First-principles data

shorted MIM capacitor with a wurtzite Al₀.₆₇Sc₀.₃₃N(0001) dielectric and Mo(110) electrodes, 8 cation planes thick, ordered alloy with zigzag chains of the rarer cation, bcc Mo strained to fit the film, single domain, with Si in place of all the outermost cations at its top interface, polarized toward the top interface, planes counted from the interface that the polarization points away from by r²SCAN+rVV10 (remark: not checked against measurements) → out-of-plane polar cation-anion offset in cation plane 1 0.56 Å, out-of-plane polar cation-anion offset in cation plane 2 0.53 Å, out-of-plane polar cation-anion offset in cation plane 3 0.53 Å, out-of-plane polar cation-anion offset in cation plane 4 0.54 Å, out-of-plane polar cation-anion offset in cation plane 5 0.53 Å, out-of-plane polar cation-anion offset in cation plane 6 0.53 Å